DFT results

Formula  Space group  System  Theory  Remark  Result  experiment
Cs2TlAs3P4  Cc  -  r2SCAN+rVV10  -  density 4.25 g/cm³; energy above competing phases 25 meV/atom; cohesive energy 3.07 eV/atom  -
NbCuN2  R-3m  -  r2SCAN  -  shear modulus 62 GPa; Young's modulus 171 GPa  -
Nb2LaBaO3N3(10-14) surface  R3  -  r2SCAN  -  surface energy 1.27 J/m²  -
Ni3CoH8  Pm-3m  -  PBEsol  -  formation energy -0.05 eV per atom  -
lead pyrotantalate  Cmc21  -  r2SCAN  -  net magnetic moment 0.00 μB per atom  -
AlFeNaH6  P312  -  r2SCAN+rVV10  -  density 2.37 g/cm³; energy above competing phases -48 meV/atom; cohesive energy 2.86 eV/atom  -
SnSb2Te4(10-17) surface  R3m  -  r2SCAN+rVV10  -  surface energy 0.40 J/m²  -
PbBaCs2F6  P21/c  -  r2SCAN  -  volume 23.4 Å³ per atom  -
MgSi4C4  R-3m  -  r2SCAN  -  bulk modulus 190 GPa  -
Mg2OsAg  Fm-3m  -  r2SCAN  -  formation energy 0.22 eV per atom  -
Bi2OSe2  P4/nmm  carriers: holes  PBEsol, with HSE06's band energies  -  acoustic phonons' share of the holes' resistance, to the nearest 5% 5 %; holes' density-of-states mass on HSE06's bands 1.35 mₑ  -
beryllium molybdate(301) surface  I-4  -  r2SCAN  -  surface energy 0.44 J/m²  -
GaZn2O2N  P3m1  -  HSE06  -  computed least direct gap 2.28 eV; computed band gap with spin-orbit coupling 2.27 eV; density 5.82 g/cm³; energy above competing phases 15 meV/atom  -
nickel(II) bromate  P3  temperature: 300  Boltzmann equation in the hybrid HSE06  without scattering by spins  mean lattice thermal conductivity in HSE06 at 300 K 1.07 W/(m K); lattice thermal conductivity in its worst direction at 300 K by the Boltzmann equation in HSE06 0.63 W/(m K); ratio of the best direction's lattice thermal conductivity to the worst's at 300 K by the Boltzmann equation in HSE06 2.06  -
FeV3O8  P1  -  r2SCAN+U  -  bulk modulus 159 GPa  -
orthorhombic calcium hafnium oxide  Pnma  gap: G0W0, wavelength: 589, thickness: 500  r2SCAN  -  computed Kane energy of the transition across the least direct gap 0.59 eV  -
Pd2S3  Pmmn  -  G0W0 from r2SCAN, with spin-orbit coupling where it matters, averaged at 300 K, over all directions  -  mean electron mass by G0W0 1.33 mₑ  -
AlGaS3  Cc  gap: HSE06, wavelength: 193, period: 100, width: 30, height: 150  an index that was given by hand  with an index that was given by hand  wire-grid extinction ratio at 193 nm 57.8 dB; wire-grid transmittance at 193 nm 28 %; film's refractive index n at 193 nm 2.22; film's extinction coefficient k at 193 nm 1.18  -
CoLa2BaS5  I4/mcm  -  r2SCAN  -  density 4.86 g/cm³; energy above competing phases -15 meV/atom; cohesive energy 5.35 eV/atom  -
Zr3Zn  Pm-3n  -  r2SCAN  -  formation energy -0.13 eV per atom  -
spinel magnesium indate  -  wavelength: 266, thickness: 1200, diameter: 40, bias: 3, gap: HSE06, bands: semilocal  AMSET (on r2SCAN's bands)  -  mobility of electrons in the photodiode 282.3 cm²/(V s); mobility of holes in the photodiode 8.1 cm²/(V s)  -
zirconium titanate  Pc  -  r2SCAN+rVV10  -  density 5.17 g/cm³; energy above competing phases 16 meV/atom; cohesive energy 7.29 eV/atom  ZrTiO4 (orthorhombic, Pbcn): density = 5.15 g/cm³ (theoretical density from unit cell)
lithium tungsten oxide  C2  -  r2SCANh  -  electronic permittivity 3.62; lowest optical vibration at Γ 57 cm⁻¹; highest vibration at Γ, with the longitudinal shift 949 cm⁻¹  -
InLaN2  R-3m  -  HSE06  -  computed least direct gap 2.68 eV  -